Simulation summary

Q: What does r²SCAN+rVV10//rev-vdW-DF2 give for Rh(acac)3 adsorbed on Rh(111) precovered with 3.2 C2H5 per nm² (1.57 nm² cell, acac: acetylacetonate) (remark: the same calculation in rev-vdW-DF2 missed its lab check on clean surfaces; the slab's lower magnetic state isn't used)?
A: The surface binding energy of the adsorbate, E_b (negative if bound) is -2.49 eV and the weakening of adsorption relative to the clean surface (positive if weaker) is 0.78 eV.

Q: What does RPBE//rev-vdW-DF2 give for HCHO on PF3-precovered Ir(111) (2.9 PF3/nm²) (supercell area of 1.03 nm²) (remark: the same calculation in rev-vdW-DF2 missed its lab check on clean surfaces)?
A: The surface binding energy of the adsorbate, E_b (negative if bound) is -0.24 eV.